DFT results

Q: What does r²SCAN give for Ni3AuS (space group Pm-3m)?
A: The mean atomic volume is 13.8 Å³ per atom.

Q: What does HISS give for ordered Hf0.5Ti0.5IrCoGa (space group P-4m2)?
A: The D(E) averaged from about 0.2 eV below to about 0.2 eV above E_F is 0.202 states/eV per atom, the spin polarization around the Fermi energy is 99.89 % and the maximum spin magnetic moment on a single atom is 1.634 μB.

Q: What does GGA-PBEsol give for Ti4IrNiAl6 (space group Imm2)?
A: The mean atomic volume is 14.7 Å³ per atom.

Task: estimate the PET-OMat-S (machine-learned potential) result for Ti3NbAl8 (space group Cm).
Answer: mean atomic volume 16.0 Å³ per atom

Q: What does mTASK give for PtNiPb2O6 (space group R3)?
A: The maximum spin magnetic moment on a single atom is 1.708 μB.

Q: What does r2SCAN+rVV10 give for In2PbCl2Br2 (space group C2/m) (+2.4% biaxial strain in the (001) plane, other dimensions held)?
A: The m_h* (harmonic average over directions) is 0.835 mₑ, the energy difference ΔE with respect to the unstrained lattice is 5.233 meV per atom and the average in-plane normal stress (+ tensile, − compressive) is 0.989 GPa.

Task: estimate the r²SCAN result for Na2Li2TiS2O2 (space group C2/m) (at a pressure of 16 GPa).
Answer: mean atomic volume 11.5 Å³ per atom

Task: estimate the DFT-LDA result for SnAt2 (space group R-3m).
Answer: m_h* (harmonic average over directions) 0.326 mₑ

Q: What does GGA-PBEsol give for AuPF6 (space group Fm-3m) (constrained to the AuAsF6 lattice) (remark: doubtful)?
A: The m_h* (harmonic average over directions) is 4.611 mₑ.

Q: What does OFR2 give for Nb4GaC3 (space group P6_3/mmc) (remark: doubtful: it includes the strain energy of another functional's geometry)?
A: The E_form is -0.70 eV/atom.

Q: What does SevenNet-l3i5 (machine-learned potential) give for NbNi8 (space group I4/mmm)?
A: The mean atomic volume is 11.5 Å³ per atom.

Q: What does r2SCAN+D3(BJ) give for CuSiO3 (copper metasilicate) (space group Pmma) (ε_biax = -1.6% in the (001) plane) (remark: not the ground state; doubtful)?
A: The m_h* (harmonic average over directions) is 2.063 mₑ.

Task: estimate the GGA-PBEsol result for AlTe (aluminum monotelluride) (space group Fm-3m).
Answer: D(E) averaged from about 0.2 eV below to about 0.2 eV above E_F 0.421 states/eV per atom and ⟨v_F⟩ 10.41 10⁵ m/s

Task: estimate the HSE result for MgGe2O5 (space group Cmcm).
Answer: mean atomic volume 10.5 Å³ per atom

Q: What does r²SCAN give for HMnOI (space group Pmc21) (-1% biaxial strain in the (010) plane)?
A: The net spin moment is 0.00 Bohr magnetons per atom.

Task: estimate the MACE-MPA-0 (machine-learned potential) result for α-tin (shear strain of +3% between the [001] and [110] directions).
Answer: energy difference ΔE with respect to the unstrained lattice 1.211 meV per atom and shear stress 0.359 GPa

Task: estimate the GGA-PBEsol result for LaSH (space group P-6m2) (at a pressure of 3 GPa).
Answer: mean atomic volume 17.0 Å³ per atom

Task: estimate the GGA-PBEsol result for Pb4CdS2Se3 (space group R-3m) (on the lattice of Pb4MgS2Se3) (remark: doubtful: the gap is so narrow that the bands may be inverted).
Answer: electron effective mass m* 0.12 mₑ

Task: estimate the MACE-MPA-0 (machine-learned potential) result for Hf2CoAl3 (space group P63/mmc).
Answer: E_form -0.50 eV/atom

Q: What does MEAM (force field) give for MnFeCoNi (space group R3m) (ε_biax = +4.5% in the (0001) plane)?
A: The mean atomic volume is 12.1 Å³ per atom.

Q: What does r²SCAN give for BaSrIrO4 (space group I4mm)?
A: The crystal density is 7.758 g/cc and the nearest-neighbor distance averaged over all atoms is 2.173 angstrom.

Task: estimate the CAM-B3LYP result for MgAu2SiSe4 (space group I-42m).
Answer: mean atomic volume 25.1 Å³ per atom

Q: What does r2SCAN+D3(BJ) give for WCl6 (tungsten hexachloride) (space group R-3) (shear strain of +2.25% between the [1-100] and [11-20] directions) (remark: doubtful)?
A: The m_h* (harmonic average over directions) is 2.967 mₑ.

Q: What does mBEEF give for TiFeRhGe (space group F-43m)?
A: The net spin moment is 0.25 Bohr magnetons per atom.

Task: estimate the r²SCAN result for PdCoNi4 (space group Pmmm).
Answer: mean atomic volume 11.4 Å³ per atom

Q: What does r²SCAN give for NaBa3Ta2O9 (space group P-3m1)?
A: The mean atomic volume is 14.6 Å³ per atom.

Q: What does rev-vdW-DF2 give for C6H12N2PdS4 (space group P-1) (at a pressure of 6 GPa) (remark: doubtful)?
A: The electron effective mass m* is 1.95 mₑ.

Task: estimate the MS-PBEl result for VWS3Se (space group P3m1) (at a pressure of 8 GPa).
Answer: net spin moment 0.14 Bohr magnetons per atom

Q: What does r²SCAN give for Hf3NbCN2 (space group Imm2) (+0.5% [001] uniaxial strain)?
A: The lattice constant a is 4.432 angstrom, the lattice constant b is 4.546 angstrom, the c lattice constant is 9.149 angstrom, the crystal density is 12.04 g/cc, the nearest-neighbor distance averaged over all atoms is 2.204 angstrom and the shortest C–neighbor distance in the first coordination shell is 2.221 angstrom.

Task: estimate the DFT-LDA result for Sn2Si5C (space group I-4).
Answer: computed energy gap 0.26 eV

Task: estimate the DD-r2SCANH result for C2H3P (space group Cmc21) (at 1.5 GPa).
Answer: computed smallest valence-to-conduction band gap at the same k-point 5.463 eV

Task: estimate the HSE result for Cs2NaIrO6 (space group Fm-3m).
Answer: computed energy gap 1.44 eV